tetragonal CHN (P = 2 GPa) was studied in PET-OMat-S+D3(BJ) (machine-learned potential), where its V/N equals 11 Å³ per atom.